Calculated properties

| crystal | space group | system | theory | calculated band gap [eV] | lab value |
|---|---|---|---|---|---|
| Ca<sub>4</sub>P<sub>2</sub>HBr | No. 166 | - | DD-r²SCANH | 2.66 | - |
| gallium aluminum arsenide (Ga<sub>4</sub>AlAs<sub>5</sub>) | No. 82 | - | GW (G0W0@PBE) | 1.56 | Al0.2Ga0.8As (alloy, F-43m): band gap 1.7 eV (film, host layers of quantum well solar cell) |
| titanium indium oxide (Ti<sub>4</sub>InO<sub>3</sub>) | No. 194 | - | SCAN | 0.00 | - |
| GeSi<sub>4</sub>C<sub>5</sub> | No. 8 | - | HSE06@PBE | 2.29 | - |
| Ti<sub>12</sub>HfIn<sub>3</sub> intermetallic | No. 44 | - | r2SCAN meta-GGA | 0.00 | - |
| UNCl | No. 129 | +2% strain applied along the [001] axis | LDA+U | 0.60 | - |
| MgGeZnSe<sub>3</sub> | No. 156 | at p = 1 GPa | DFT (PBEsol) | 0.00 | - |
| Si<sub>4</sub>AsN<sub>3</sub>O<sub>2</sub> | No. 9 | P1-ordered, unlike-pair fraction 31% | HSE06 hybrid DFT | 4.19 | - |
| calcium gold arsenide (CaAuAs) | No. 129 | - | r2SCAN meta-GGA | 0.00 | - |
| La<sub>3</sub>Pd<sub>4</sub>Cu<sub>4</sub> intermetallic | No. 71 | +0.5% strain applied along the [100] axis | DFT (PBEsol) | 0.00 | - |
| Ca<sub>4</sub>Cu<sub>2</sub>S<sub>5</sub>O | No. 12 | - | SOGGA | 0.00 | - |
| AgSi<sub>2</sub>AsP<sub>2</sub> | No. 9 | - | r2SCAN meta-GGA | 0.59 | - |